DFT results

When Zn4B6O12Te (I-43m, No. 217) (at 600 kelvin) is calculated with r2SCAN, the median v_g (heat carriers) is 3.7 km/s.
We ran r2SCAN+rVV10 with HSE06 band edges on monolayer GaTe stacked on monolayer Bi2Te3 and found that its CBO (GaTe relative to Bi2Te3) is 1.561 eV.
We ran r2SCAN+rVV10 shifted to the HSE06 gap on C10H12CuN4O6 (P-1) and found that its photon energy at which the direct absorption coefficient reaches 10 μm⁻¹ is 5.50 eV.
When VNi4Al3 (P4/mmm, No. 123) is calculated with r2SCAN + spin-orbit coupling, the anisotropy constant K is 0.067 MJ/m³ and the MCA energy is 0.039 meV per magnetic atom.
When Zn4B6O13 (I-43m, No. 217) (at 600 kelvin) is calculated with r2SCAN, the cutoff frequency for 50% of the phonon heat transport is 77 1/cm and the cutoff frequency for 90% of the phonon heat transport is 398 1/cm.
When AgOCN (P21/m, No. 11) is calculated with r2SCAN+rVV10, the u_rms(Ag) along a at 298 K is 0.230 Å, the Ag rms displacement from equilibrium along b, ⟨u_b²⟩^(1/2), at 298 K is 0.178 Å, the u_rms of Ag along c at 298 K is 0.185 Å, the u_rms(C) along a at 298 K is 0.168 Å, the C rms displacement from equilibrium along b, ⟨u_b²⟩^(1/2), at 298 K is 0.165 Å and the u_rms of C along c at 298 K is 0.171 Å.
When Rb2K2OsO4 (C2/m, No. 12) is calculated with r2SCAN, the asymmetry parameter η of the O EFG tensor is 0.27.
We ran r2SCAN + spin-orbit coupling on La2Co2GaC (Immm) and found that its m_orb(La) for M ∥ b is -0.006 Bohr magnetons and its orbital moment of Co for c-axis magnetisation is 0.039 Bohr magnetons.
We ran r2SCAN + spin-orbit coupling on Sc2VCo3 (P63/mmc, No. 194) and found that its orbital moment of Co for c-axis magnetisation is 0.024 Bohr magnetons and its μ_orb of Co (spins ∥ a) is 0.027 Bohr magnetons.
When Fe2Co3Al (Cmmm, No. 65) is calculated with r2SCAN + spin-orbit coupling, the anisotropy constant K is 0.12 MJ/m³, the MCA energy is 0.011 meV per magnetic atom, the magnetic anisotropy field H_K is 0.18 T, the hardness parameter κ is 0.23 and the theoretical limit of the magnetic energy product (BH)_max is 223 kJ/m³.
When holes in Ba2MgSi2O7 (P-421m) is calculated with HSE06 + spin-orbit coupling (remark: The holes are so heavy that they may hop rather than move in bands, which the calculation assumes), the maximum S²σ/τ at 900 K is 11 ×10¹⁰ W/(m K² s).
We ran r2SCAN + spin-orbit coupling on NbCo8 (I4/mmm) and found that its orbital moment of Nb for c-axis magnetisation is -0.023 Bohr magnetons.
We ran r2SCAN+U on HgCd2PuO6 (P1, No. 1) and found that its zz component of the Hg electric-field-gradient tensor in its principal axis system is -51.6 ×10²¹ V/m², its asymmetry parameter η of the Hg EFG tensor is 0.13, its Hg NQCC (absolute value) is 483 MHz and its highest Hg NQR frequency is 242 MHz.
We ran HSE06 + spin-orbit coupling on Bi3InS6 (R3m, No. 160) and found that its c-axis Seebeck coefficient α_c (undoped, T = 600 K) is 712 μV/K and its c-axis Seebeck coefficient α_c (undoped, T = 900 K) is 573 μV/K.
When Zr2VMn3 (R-3m, No. 166) is calculated with r2SCAN + spin-orbit coupling, the orbital moment of Zr for c-axis magnetisation is -0.019 Bohr magnetons, the orbital moment of Mn for c-axis magnetisation is 0.003 Bohr magnetons, the μ_orb of Zr (spins ∥ a) is -0.023 Bohr magnetons and the μ_orb of Mn (spins ∥ a) is 0.004 Bohr magnetons.
When MoFe2Ni (P4/mmm, No. 123) is calculated with r2SCAN + spin-orbit coupling, the anisotropy constant K is 1.89 MJ/m³, the MCA energy is 0.28 meV per magnetic atom, the magnetic anisotropy field H_K is 9.0 T, the hardness parameter κ is 2.93 and the theoretical limit of the magnetic energy product (BH)_max is 55 kJ/m³.
We ran r2SCAN on VPd6Hg (P4/mmm) and found that its Hg NQCC (absolute value) is 50.4 MHz and its highest Hg NQR frequency is 25.2 MHz.
We ran r2SCAN shifted to the HSE06 gap on Rb2KHg3F12 (P-1, No. 2) and found that its zero-frequency electronic refractive index is 1.69, its ion-clamped dielectric constant is 2.87, its refractive index at 589 nm is 1.32, its long-wavelength birefringence is 0.331, its 589 nm birefringence is 0.649 and its photon energy at which the direct absorption coefficient reaches 1 μm⁻¹ is 1.92 eV.
When Ti2MnGa (P4/mmm) is calculated with r2SCAN + spin-orbit coupling, the orbital moment of Ti for c-axis magnetisation is -0.014 Bohr magnetons, the orbital moment of Mn for c-axis magnetisation is 0.009 Bohr magnetons, the μ_orb of Ti (spins ∥ a) is -0.012 Bohr magnetons and the μ_orb of Mn (spins ∥ a) is 0.009 Bohr magnetons.
When Pd3Pt3Sn2 (Pmmm, No. 47) is calculated with r2SCAN, the bandwidth of hyperbolic dispersion is 0.00 eV.
We ran r2SCAN + spin-orbit coupling on Ti6Co5 (Cmmm, No. 65) and found that its anisotropy constant K is 0.014 MJ/m³ and its MCA energy is 0.0027 meV per magnetic atom.
When YTa2Fe2 (I4/mmm, No. 139) is calculated with r2SCAN (remark: The state that began with all its spins parallel has lost its moments, and lies 21 meV per spin above this order in r2SCAN, which is far less than parallel spins do in the model. So its spins don't follow the model, and none of these values can be relied on), the paramagnetic Curie–Weiss temperature is -597 K.
When FeCo3 (Pnma, No. 62) is calculated with r2SCAN + spin-orbit coupling, the orbital moment of Fe for c-axis magnetisation is 0.062 Bohr magnetons and the m_orb(Fe) for M ∥ b is 0.063 Bohr magnetons.
We ran r2SCAN+rVV10 shifted to the HSE06 gap on C5H3N2S2 (P21, No. 4) and found that its refractive index at 589 nm is 1.86 and its optical absorption coefficient for vertical transitions at a wavelength of 589 nm is 17 per μm.